Simulation summary

- amorphous Ga-Zn oxide (Ga:Zn = 5:1), O atom (bonded to 3 Ga; 3.29 Å from the defect) at an O vacancy holding one H (charge +1; as H on metal; the missing O was bonded to 3 Ga; nearest metals Ga at 1.8 Å, Ga at 2.1 Å, Ga at 2.9 Å, Ga at 3.1 Å and Ga at 3.7 Å): r²SCAN (remark: such values missed their lab check; a learned potential made the glass; includes a lasting rearrangement of the glass) NQCC C_Q for ¹⁷O 6.19 MHz, asymmetry parameter of the nuclear quadrupole interaction 0.28
- adsorbate-free Rh(111), band of the antisymmetric Rh-O stretch of O bonded to C and three Rh (mixed with the skeletal bend at Rh bonded to O and 9 Rh; 2 modes per cell) at the reacting site before the step OMe* → O* + CH3* (earlier: OMe is adsorbed alone), 1.0 nm² cell: rev-vdW-DF2 (remark: not checked against measurements) IR band intensity per simulation cell (electric field along the surface normal) 0.0 km/mol
- Ga-Zn-O in the amorphous phase (Ga:Zn at. ratio 1:1), Zn atom (bonded to 5 O; to 4 O without the defect; 3.26 Å from the defect) at an O vacancy holding two H (charge +2; as one H on metal and a hydroxyl; the missing O was bonded to 2 Ga and 1 Zn; nearest metals Ga at 1.5 Å, Zn at 2.4 Å, Ga at 2.5 Å, Zn at 3.1 Å and Zn at 3.3 Å): LAK on r2SCAN geometries (remark: such values missed their lab check; a learned potential made the glass) ⁶⁷Zn C_Q -10.9 MHz
- RuTi (Pm-3m), Li migration by the vacancy mechanism, on Ru's site, paired with a vacancy of Ru: PBEsol on r2SCAN geometries (remark: the same calculation in r2SCAN missed its lab check; an upper bound) Ea for diffusion at constant cv 4.08 eV
- gallium antimonide (GaSb) (F4̄3m, cubic), in compression along [110], other stresses relaxed: r²SCAN E_strain at 0.8% compressive strain 0.5 meV atom⁻¹, E_strain at 2% compressive strain 3.3 meV atom⁻¹, E_strain at 4% compressive strain 14.0 meV atom⁻¹, E_strain at 6% compressive strain 32.7 meV atom⁻¹, E_strain at 8% compressive strain 60.4 meV atom⁻¹, E_strain at 10% compressive strain 97.9 meV atom⁻¹
- α-cristobalite SiO2(101) with 4.9 single silanols per nm², C atom (in C9H24HfN3; bonded to 3 H and N; one of 3 alike) of the adsorbed product of the step O-H* + Hf(NEtMe)4 → O-Hf(NEtMe)3* + HNEtMe, coverage 0.61 per nm²: HSE06 ΔSCF on r2SCAN+rVV10 geometries (remark: not checked against measurements; the product may have lower forms) core-level C 1s binding-energy shift relative to C bonded to 3 H and N in gaseous Hf(NEtMe)4, a mean over 4 such atoms -0.24 eV
- amorphous In-Ga-Zn oxide (In:Ga:Zn = 2:1:3), O atom (bonded to 2 In, 1 Ga and 1 Zn at 1.88 to 2.23 Å), defect-free, quenched sample 5: r2SCAN with semicore states (remark: such values missed their lab check; a learned potential made the glass) NQCC C_Q for ¹⁷O -1.81 MHz
- In-Zn-O in the amorphous phase (In:Zn at. ratio 5:1), O atom (bonded to 4 In; 2.58 Å from the defect) at an O vacancy (charge +2; the missing O was bonded to 3 In; nearest metals In at 2.3 Å, In at 2.5 Å, In at 3.2 Å, In at 3.6 Å and In at 3.7 Å): r²SCAN (remark: not checked against measurements; a learned potential made the glass; includes a lasting rearrangement of the glass; without the cell's charged background, about 0.2 eV higher per unit of positive charge; with the core hole its sign may differ) O 1s binding energy shift in the initial-state approximation, relative to the O mean in the pristine film 0.55 eV, initial-state contribution to the O 1s binding energy shift, referenced to the same atom with no defect present 0.06 eV
- Si2N2O (Cmc21), S migration by the interstitial mechanism, path: the lowest for long-range travel along one line, charge -2: HSE (remark: not checked against measurements) ΔP_min, lowest principal value of the transition-state elastic dipole tensor less the orientational average of the ground-state one (P > 0 for expansion) -5.5 eV, middle principal value of the elastic dipole difference between the transition state and the orientational average of the ground state, positive for expansion 2.2 eV, max. principal value of the migration dipole tensor, transition state minus orientational average of the ground state (> 0 for expansion) 4.5 eV
- clean TiN(100) surface, N atom (in C10H24N3W; bonded to C and W, and to Ti of the surface) of the adsorbed product of the step W(NtBu)2(NMe2)2 → W(NtBu)2(NMe2)* + NMe2*, coverage 0.86 per nm²: r2SCAN+rVV10 (remark: the product may have lower forms) internuclear distance of the nitrogen-carbon bond 1.47 Å, internuclear distance of the nitrogen-tungsten bond 1.87 Å, N–Ti(surf) bond length 2.16 Å, vertical offset Δz from the highest non-H atom of the pre-adsorption surface 2.2 Å
- a-InGaZnO (In:Ga:Zn = 5:1:3), O atom (neighbours Ga at 1.88 Å (which has 4 O), Zn at 2.06 Å (4 O), Zn at 2.12 Å (5 O), In at 2.25 Å (6 O)), defect-free, quenched sample 6, 1 eV broadening, energy scale calibrated to ZnO's measured peak: r2SCAN with a full core hole (remark: such values missed their lab check; a learned potential made the glass) O K-edge XANES onset energy at σ = 0.25 Mb 532.40 eV, intensity-weighted mean energy of the O K-edge absorption (528–548 eV) 538.28 eV, energy of the 1st of 2 peaks in the oxygen K-edge X-ray absorption spectrum 534.2 eV, O K-edge absorption peak energy (2nd of 2 peaks) 538.1 eV
- TaSi2 (P6222), interstitial P, most stable site, P next to 4 Si and 4 Ta, P taken from P2 gas: RPBE on rescaled r2SCAN geometries (remark: not checked against measurements) heat of solution without zero-point correction 3.36 eV, dissolution energy with r2SCAN zero-point correction 3.41 eV
- HCl-modified H-Si(111) (originally one H on each top Si, 2.6 HCl/nm² added), recoil ejection of Cl from the surface, kick along the outward normal to the Cl atom, which has 1 Cl-Si bond to the surface and is outermost, 1.15 nm² cell at 0 K, one trajectory after a recoil of 3.997 eV, the departing fragment being the kicked atoms with any ligands that hung on them, less any that have broken away: r2SCAN molecular dynamics magnetic moment within the departing fragment's atomic spheres at 12.9 fs 0.00 μB, magnetic moment within the departing fragment's atomic spheres at 23.67 fs 0.00 μB, magnetic moment within the departing fragment's atomic spheres at 39.07 fs 0.00 μB, magnetic moment within the departing fragment's atomic spheres at 65.47 fs 0.00 μB, magnetic moment within the departing fragment's atomic spheres at 98.47 fs 0.06 μB, magnetic moment within the departing fragment's atomic spheres at 212.87 fs 0.07 μB
- transition state 1 of the aqueous Si(OH)₃-NHSiH₃ + HF reaction (Si-N cleavage, silicon nitride cluster model), 4 further explicit waters, etchant at 1 mol/L, associative path; at this point: Si-F forms: ωB97M-V/SMD//B3LYP-D4 Wiberg bond order (WBO) of the silicon–nitrogen bond to the leaving group 0.51, charge of the central Si in Knizia's intrinsic atomic orbital scheme 1.88 e, IAO partial charge of the leaving nitrogen atom -0.94 e, Wiberg index of the developing Si···F bond 0.16
- a-InGaZnO (In:Ga:Zn = 2:3:1), O atom (bonded to 2 In, 1 Ga and 1 Zn at 1.82 to 2.47 Å), defect-free, quenched sample 6: r2SCAN with semicore states (remark: such values missed their lab check; a learned potential made the glass; the sign means little, as η is near 1) NQCC C_Q for ¹⁷O 2.87 MHz
- single Pt atom adsorbed on monolayer 1T-PtSe₂: transition-state theory on HSE06//r2SCAN+rVV10 with r2SCAN+rVV10's prefactor (remark: the same calculation in r2SCAN+rVV10 missed its lab check on barriers; only a scale, as the barrier is under 3 kT) single-path hopping rate in the most favorable direction at 100 °C 7e+10 s⁻¹, single-path hopping rate in the most favorable direction at 250 °C 1.6e+11 s⁻¹, single-path hopping rate in the most favorable direction at 400 °C 2.6e+11 s⁻¹